Calculated properties

r2SCAN ΔSCF on r2SCAN+rVV10 geometries gives an N atom (bonded to 2 C and Si, and to In of the surface) of intact adsorbed SiMe2(NMe2)2 on clean (110)-oriented InP surface (at a coverage of 0.68/nm²) (remark: not checked against measurements) a core-level N 1s binding-energy shift (relative to N bonded to 2 C and Si in gaseous SiMe2(NMe2)2) of 0.41 eV, an initial-state part of the N 1s shift (relative to N bonded to 2 C and Si in gaseous SiMe2(NMe2)2) of 2.37 eV and a final-state (screening) part of the N 1s shift (relative to N bonded to 2 C and Si in gaseous SiMe2(NMe2)2) of -1.96 eV.
HSE06 ΔSCF predicts that an N atom (bonded to 4 Ga at 1.92 to 1.97 Å; 3.2 Å from the defect's centre; 4.2 Å into the GaN from the interface at the Ga face (0001) of GaN) at an N vacancy (charge -1; 4.2 Å into the GaN from the interface at the Ga face (0001) of GaN) in a stack of coherent epitaxial film of Al₀.₂₅Ga₀.₇₅N on the (0001) surface of GaN (remark: atoms' shifts narrowly missed their lab check; one small model of the interface; the alloy is an ordered stand-in) has a core-level N 1s binding-energy shift (relative to the same atom without the defect) of -0.62 eV.
r2SCAN ΔSCF on r2SCAN+rVV10 geometries gives an N atom (bonded to 3 C, and to Zn of the surface) of intact adsorbed (3-dimethylaminopropyl)dimethylindium on amorphous InGaZnO4 with 6.9 OH per nm² (coverage 0.86 per nm²) (remark: not checked against measurements; one small patch, and a learned potential made the glass; the surface is metastable, as it has a lower form; partly dissociated, with a bond stretched by over 18%; a bond of the surface opens) a core-level N 1s binding-energy shift (relative to N bonded to 3 C and In in gaseous InMe2(dmp)) of -0.64 eV, an initial-state part of the N 1s shift (relative to N bonded to 3 C and In in gaseous InMe2(dmp)) of 0.41 eV and a final-state (screening) part of the N 1s shift (relative to N bonded to 3 C and In in gaseous InMe2(dmp)) of -1.05 eV.
r2SCAN ΔSCF predicts that a complex of an aluminum-for-boron substitution and a vacancy on the nitrogen sublattice (Al_B–V_N) in h-BN (at the measured lattice, charge +1, atom: N with 2 B at 1.40 to 1.43 Å and 1 Al at 1.77 Å, 1.8 Å from the defect) (remark: such values missed their lab check) has a core-level N 1s binding-energy shift (relative to the perfect crystal) of -0.37 eV, an initial-state part of the N 1s shift (relative to the perfect crystal) of -0.26 eV and a final-state (screening) part of the N 1s shift (relative to the perfect crystal) of -0.11 eV.
PBEsol ΔSCF on r2SCAN geometries predicts that C on O's site next to N on O's site in monoclinic ZrO2 (space group P21/c) (charge +3, on the O site with 3 Zr at 2.05 to 2.16 Å, atom: N with 1 C at 1.18 Å and 3 Zr at 2.37 to 2.80 Å, part of the defect) (remark: such values missed their lab check) has a core-level N 1s binding-energy shift (relative to N on O's site at charge -1) of 4.29 eV.
PBEsol ΔSCF on r2SCAN+rVV10 geometries gives an N atom (in C7H14HfN3; bonded to 2 H, N and Hf) of the adsorbed product of the step O-Hf(C5H5)(NMe2)2* + N2H4 → O-Hf(C5H5)(NMe2)(NHNH2)* + HNMe2 (earlier: HfCp(NMe2)3 binds at O-H and loses NMe2 as HNMe2) on (101)-oriented α-cristobalite SiO₂ with a single-silanol surface concentration of 4.9 × 10¹⁴ cm⁻² (at a coverage of 0.61/nm²) (remark: not checked against measurements; the product may have lower forms) a core-level N 1s binding-energy shift (relative to N bonded to 2 H and N in gaseous N2H4) of 0.76 eV.
PBEsol ΔSCF on HSE06 geometries gives an N atom (bonded to 1 Si at 1.94 Å and 3 Ga at 1.98 to 2.12 Å; 1.9 Å from the defect's centre; 0.6 Å into the GaN from the interface at the N face (000-1) of GaN) at a Si dangling bond (backed by three N) (charge +1; 0.6 Å into the amorphous Si3N4 from the interface at the N face (000-1) of GaN) in a stack of Si3N4 on the polar faces of GaN (remark: atoms' shifts narrowly missed their lab check; one small model of the interface) a core-level N 1s binding-energy shift (relative to the mean line inside the GaN without the defect) of 0.84 eV, an initial-state part of the N 1s shift (relative to the mean line inside the GaN without the defect) of 0.95 eV and a final-state (screening) part of the N 1s shift (relative to the mean line inside the GaN without the defect) of -0.11 eV.
r2SCAN ΔSCF on r2SCAN+rVV10 geometries gives an N atom (in N2, which has no bond to the surface; bonded to N; one of 2 alike) of reacted N2O (split into N2 (with no bond to the surface) and O (on Si)) on H-terminated Si(110) (one H per top-layer Si atom) (at a coverage of 0.80/nm²) (remark: not checked against measurements; other products may be lower; less sure, as electrons probably drifted into a level that the hole pulls down; a charge-transfer final state, so the main line may lie higher) a core-level N 1s binding-energy shift (relative to N bonded to N in gaseous N2O) of -2.50 eV and a final-state (screening) part of the N 1s shift (relative to N bonded to N in gaseous N2O) of -2.52 eV.
HSE06 ΔSCF on r2SCAN+rVV10 geometries gives an N atom (in C8H25HfN4; bonded to 2 C and Hf; one of 3 alike) of reacted Hf(NMe2)4 (turned into C8H25HfN4 (with H from the slab, on O)) on Si₀.₅Ge₀.₅(100) with all dimers as OH–Si–Ge–H, alternating in orientation along the row (at a coverage of 0.82/nm²) (remark: not checked against measurements; one random arrangement of the alloy; other products may be lower) a core-level N 1s binding-energy shift (relative to N bonded to 2 C and Hf in gaseous Hf(NMe2)4) of -0.87 eV.
HSE06 ΔSCF on r2SCAN+rVV10 geometries gives an N atom (in C4H14N2OZr; bonded to 2 C and Zr; accepting an H bond from O) of the adsorbed product of the step O-Zr(NMe2)3* + H2O → O-Zr(NMe2)2(OH)* + HNMe2 (earlier: Zr(NMe2)4 binds at O-H and loses NMe2 as HNMe2) on a-Ta₂O₅ with OH coverage of 4.7 nm⁻² (at a coverage of 0.79/nm²) (remark: not checked against measurements; one small patch, and a learned potential made the glass; the surface is metastable, as it has a lower form; one NMe2 had taken a further hydrogen beforehand, which the equation doesn't show; the product may have lower forms) a core-level N 1s binding-energy shift (relative to N bonded to 2 C and Zr in gaseous Zr(NMe2)4) of 0.13 eV.
PBEsol ΔSCF on HSE06 geometries predicts that an N atom (bonded to 3 Si at 1.72 to 1.73 Å; 4.5 Å from the defect's centre; 1.0 Å into the amorphous SiO2 from the interface at the Si face (0001) of 4H-SiC) at an O vacancy (charge 0; 3.9 Å into the amorphous SiO2 from the interface at the Si face (0001) of 4H-SiC) in a stack of SiO₂ (nitrided) on SiC (4H polytype, polar planes) (remark: atoms' shifts narrowly missed their lab check; one small model of the interface) has a core-level N 1s binding-energy shift (relative to the same atom without the defect) of -0.02 eV, an initial-state part of the N 1s shift (relative to the same atom without the defect) of -0.01 eV and a final-state (screening) part of the N 1s shift (relative to the same atom without the defect) of -0.01 eV.
HSE06 ΔSCF on r2SCAN+rVV10 geometries gives an N atom (in C7H11HfN; bonded to 2 C and Hf; accepting 2 H bonds from O) of the adsorbed product of the step O-H* + O-Hf(C5H5)(NMe2)2* → (O)2Hf(C5H5)(NMe2)* + HNMe2 (earlier: HfCp(NMe2)3 binds at O-H and loses NMe2 as HNMe2) on hydroxylated hexagonal La2O3(0001), with 10.0 OH per nm² (coverage 0.83 per nm²) (remark: not checked against measurements; one of several forms of this termination; the surface is metastable, as it has a lower form; the product may have lower forms; a little less sure, as it converged slowly) a core-level N 1s binding-energy shift (relative to N bonded to 2 C and Hf in gaseous HfCp(NMe2)3, a mean over 3 such atoms) of -0.86 eV.
RPBE ΔSCF on r2SCAN+rVV10 geometries predicts that an N atom (bonded to H, and to Ti of the surface) of intact adsorbed NH on bare TiN(100) (coverage 0.86 per nm²) (remark: not checked against measurements; a bond of the surface opens) has a core-level N 1s binding-energy shift (relative to N bonded to 3 H in gaseous NH3, after adding the adsorbate-free surface's work function) of -6.95 eV.
PBEsol ΔSCF on r2SCAN+rVV10 geometries predicts that an N atom (in C6H18N3Zr; bonded to 2 C and Zr; one of 3 alike) of the adsorbed product of the step Ge-H* + Zr(NMe2)4 → Ge-Zr(NMe2)3* + HNMe2 on H–Ge(100)(2×1) with one Ge–H bond per dimer atom (at a coverage of 0.78/nm²) (remark: not checked against measurements; the product may have lower forms) has a core-level N 1s binding-energy shift (relative to N bonded to 2 C and Zr in gaseous Zr(NMe2)4) of 0.04 eV.
r2SCAN ΔSCF gives iridium at an interstitial site (Irᵢ) in β-Si₃N₄ (charge +3, atom: N with 3 Si at 1.78 to 1.82 Å and 1 Ir at 2.27 Å, 2.3 Å from the defect) (remark: such values missed their lab check) a core-level N 1s binding-energy shift (relative to the same site in the perfect crystal) of 2.49 eV, a core-level N 1s binding-energy shift (relative to the mean over N's sites in the perfect crystal) of 2.59 eV, an initial-state part of the N 1s shift (relative to the same site in the perfect crystal) of 3.06 eV and a final-state (screening) part of the N 1s shift (relative to the same site in the perfect crystal) of -0.57 eV.
RPBE ΔSCF on r2SCAN+rVV10 geometries gives an N atom (bonded to 2 C and Hf) of intact adsorbed Hf(NEtMe)4 on bare cubic TaN(100), distorted (coverage 0.65 per nm²) (remark: not checked against measurements; the thin slab distorts; the surface is metastable, as it has a lower form; the slab is probably too thin, so it may be 0.4 eV off; the hole is probably overscreened in this small cell; a charge-transfer final state, so the main line may lie higher) a core-level N 1s binding-energy shift (relative to N bonded to 2 C and Hf in gaseous Hf(NEtMe)4, after adding the adsorbate-free surface's work function) of -0.43 eV.
r2SCAN ΔSCF on r2SCAN+rVV10 geometries gives an N atom (bonded to C and N, and to 2 W of the surface) of intact adsorbed benzotriazole on pristine tungsten (110) substrate (at a coverage of 0.88/nm²) (remark: not checked against measurements) a core-level N 1s binding-energy shift (relative to N bonded to N and C in gaseous benzotriazole, after adding the adsorbate-free surface's work function) of -0.69 eV, an initial-state part of the N 1s shift (relative to N bonded to N and C in gaseous benzotriazole, after adding the adsorbate-free surface's work function) of 2.73 eV and a final-state (screening) part of the N 1s shift (relative to N bonded to N and C in gaseous benzotriazole, after adding the adsorbate-free surface's work function) of -3.42 eV.
PBEsol ΔSCF on r2SCAN geometries gives a complex of a hafnium-for-gallium substitution and a nitrogen-for-oxygen substitution (Hf_Ga–N_O) in monoclinic Ga₂O₃ (charge 0, on the O site with 4 Ga at 1.87 to 2.07 Å and the Ga site with 6 O at 1.94 to 2.07 Å, atom: N with 3 Ga at 1.86 to 2.00 Å and 1 Hf at 2.10 Å, part of the defect) (remark: such values missed their lab check) a core-level N 1s binding-energy shift (relative to N on O's site at charge -1) of 0.36 eV.
PBEsol ΔSCF on r2SCAN geometries predicts that a complex of a nitrogen-for-oxygen substitution and a zirconium-for-hafnium substitution (N_O–Zr_Hf) in monoclinic HfO₂ (space group #14) (charge -1, on the O site with 4 Hf at 2.14 to 2.25 Å, atom: N with 3 Hf at 2.10 to 2.16 Å, 1 Zr at 2.17 Å and 4 O at 2.58 to 2.70 Å, part of the defect) (remark: such values missed their lab check) has a core-level N 1s binding-energy shift (relative to N on O's site at charge -1) of 0.01 eV.
HSE06 ΔSCF on r2SCAN+rVV10 geometries predicts that an N atom (in C4H12NSi; bonded to 2 C and Si, and to In of the surface) of the adsorbed product of the step O-H* + SiH2(NEt2)2 → O-SiH2(NEt2)* + HNEt2 on OH-terminated bixbyite In₂O₃(111) with a bridging OH density of 3.4 nm⁻² (at a coverage of 0.56/nm²) (remark: not checked against measurements; the product may have lower forms) has a core-level N 1s binding-energy shift (relative to N bonded to 2 C and Si in gaseous SiH2(NEt2)2) of -0.43 eV.
r2SCAN ΔSCF on r2SCAN+rVV10 geometries gives an N atom (in C5H15N2Sn; bonded to 2 C and Sn, and to Zn of the surface) of the adsorbed product of the step O-H* + SnMe(NMe2)3 → O-SnMe(NMe2)2* + HNMe2 on hydroxylated wz-ZnO(0001) (5.6 μ-OH nm⁻²) (at a coverage of 0.92/nm²) (remark: not checked against measurements; the slab has an unscreened polarization field; the product may have lower forms) a core-level N 1s binding-energy shift (relative to N bonded to 2 C and Sn in gaseous SnMe(NMe2)3) of -1.80 eV, an initial-state part of the N 1s shift (relative to N bonded to 2 C and Sn in gaseous SnMe(NMe2)3) of -0.54 eV and a final-state (screening) part of the N 1s shift (relative to N bonded to 2 C and Sn in gaseous SnMe(NMe2)3) of -1.26 eV.
PBEsol ΔSCF on HSE06 geometries gives an N atom (bonded to 3 Si at 1.66 to 1.83 Å; 3.4 Å from the defect's centre; 2.5 Å into the amorphous Si3N4 from the interface) at an N vacancy (charge +1; 3.2 Å into the amorphous Si3N4 from the interface) in a stack of Si₃N₄/Si(001) interface (remark: atoms' shifts narrowly missed their lab check; one small model of the interface; a final state kept from drawing electrons into an empty level) a core-level N 1s binding-energy shift (relative to the same atom without the defect) of 0.90 eV, an initial-state part of the N 1s shift (relative to the same atom without the defect) of 0.91 eV and a final-state (screening) part of the N 1s shift (relative to the same atom without the defect) of -0.01 eV.
HSE06 ΔSCF gives an N atom (bonded to 1 Si at 1.88 Å and 3 Ga at 1.89 to 1.97 Å; bonded to the added Si; 1.6 Å into the GaN from the interface at the Ga face (0001) of GaN) at a Ga dangling bond (backed by three N) with Si in place of the Ga (charge 0; 0.6 Å into the GaN from the interface at the Ga face (0001) of GaN) in a stack of SiO₂/GaN (polar faces) (remark: atoms' shifts narrowly missed their lab check; one small model of the interface) a core-level N 1s binding-energy shift (relative to the same atom without the defect) of 0.12 eV.
PBEsol ΔSCF on HSE06 geometries gives an N atom (bonded to 3 Ga at 1.83 to 1.85 Å; 2.2 Å from the defect's centre; 1.3 Å into the GaN from the interface at the Ga face (0001) of GaN) at a Ga vacancy (charge -3; 3.4 Å into the GaN from the interface at the Ga face (0001) of GaN) in a stack of Al₂O₃-on-GaN heterostructure with (0001) substrate orientation (remark: atoms' shifts narrowly missed their lab check; one small model of the interface; the glass has partly ordered; includes a wider rearrangement of the stack) a core-level N 1s binding-energy shift (relative to the mean line inside the GaN without the defect) of -2.12 eV, an initial-state part of the N 1s shift (relative to the mean line inside the GaN without the defect) of -2.29 eV and a final-state (screening) part of the N 1s shift (relative to the mean line inside the GaN without the defect) of 0.17 eV.